Computed values

## trigonal Co₂Ga₂Sn (P-3m1), silicon on the gallium site (Si_Ga), with 16.7% silicon
mBEEF results
density of states N(E) averaged over approximately EF ± 0.4 eV: 0.622 states/eV per atom

## (110)-oriented tetragonal CoPt₂Pd surface (P4/mmm), film thickness 3.8 Å
DFT-r2SCAN results
work function Φ: 5.26 eV

## helvine (Be₃Mn₄Si₃O₁₂S)
HISS results
remark: not the ground state
computed band gap Eg: 4.98 eV

## (101)-oriented tetragonal BaGaSbF surface (P4/nmm), film thickness 8.3 Å
TM results
remark: doubtful: it includes the strain energy of another functional's geometry
E_surf: 0.45 J/m2